Computed values

According to HSE06, V_W⁰ in a sheet of WMoS₂Te₂ (36-atom cell) (remark: doubtful) has a CBM depth below vacuum of 4.18 eV.
At the PBEsol level, the (010) surface plane of InAlPAs (No. 8) (10.2 Å film) shows a CBM depth below vacuum of 4.40 eV.
According to HISS, the (100) surface plane of CaMnOS (No. 36) (9.4 Å film) (remark: not the ground state) has a CBM depth below vacuum of 1.99 eV.
According to vdW-DF3-opt1, the (100) surface plane of Ca₂CdAsBi (No. 36) (8.9 Å film) has a CBM depth below vacuum of 3.73 eV.
At the HISS level, P substituting for Se in a sheet of TeSe2 (1 in 24) shows a CBM depth below vacuum of 5.91 eV.
At the BEEF-vdW level, the (010) surface of GeO2 (Pna21) (10.8 Å film) shows a CBM depth below vacuum of 5.86 eV.
At the WC level, the (001) surface plane of YWN₃ (No. 63) (12.0 Å film) shows a CBM depth below vacuum of 4.73 eV.
According to HISS, the (100) surface plane of Ag₂InGaTe₄ (No. 121) (9.4 Å film) has a CBM depth below vacuum of 3.96 eV.
According to r²SCAN, the (100) surface plane of RbNaSe (No. 129) (7.2 Å film) has a CBM depth below vacuum of 1.90 eV.
According to vdW-DF2, the (112̄0) surface plane of ZnHfN₂ (No. 156) (9.7 Å film) has a CBM depth below vacuum of 2.17 eV.
According to TASK, the (010) surface plane of LiSeAsS (No. 8) (13.2 Å film) has a CBM depth below vacuum of 4.18 eV.
According to rev-vdW-DF2, a sheet of Hf₃Zr₂S₅Se₅ (No. 8) (2 layers) has a CBM depth below vacuum of 5.37 eV.
At the HSE06+D3 level, a sheet of Sb₄STe₅ (No. 8) (2 layers) (remark: doubtful) shows a CBM depth below vacuum of 4.11 eV.
At the LDA level, the (100) surface plane of Zn₂GaPN₄ (No. 82) (8.9 Å film) shows a CBM depth below vacuum of 5.80 eV.
According to r2SCAN+SOC, the (110) surface plane of half-Heusler TiIrAs (8.3 Å film) has a CBM depth below vacuum of 4.21 eV.
According to HSE06, the (010) surface plane of wolframite-type ScNbO₄ (17.0 Å film) has a CBM depth below vacuum of 2.75 eV.
According to r²SCAN, the (010) surface plane of CoAl₂TeO₈ (No. 65) (9.5 Å film) has a CBM depth below vacuum of 7.53 eV.
At the optB88-vdW level, the (001) surface plane of CsAuSe₂S (No. 15) (3.5 Å film) shows a CBM depth below vacuum of 2.89 eV.
At the LDA level, the (100) surface plane of NaAlI₄ (No. 82) (14.3 Å film) shows a CBM depth below vacuum of 3.04 eV.
According to HSE06+D3, a sheet of Mo₂SSeTe₂ (No. 8) (2 layers) (remark: doubtful) has a CBM depth below vacuum of 3.91 eV.
At the HSE06 level, the (100) surface plane of KAuTe₂ (No. 127) (4.0 Å film) shows a CBM depth below vacuum of 3.79 eV.
At the PBEsol level, the (112̄0) surface plane of AgBr₃ (No. 166) (4.2 Å film) shows a CBM depth below vacuum of 5.15 eV.
At the HSEsol level, the (100) surface plane of Ba₂MgBi₂ (No. 36) (9.9 Å film) shows a CBM depth below vacuum of 2.90 eV.
According to r²SCAN, the (100) surface plane of NaMg₂InSe₄ (No. 121) (6.2 Å film) has a CBM depth below vacuum of 3.73 eV.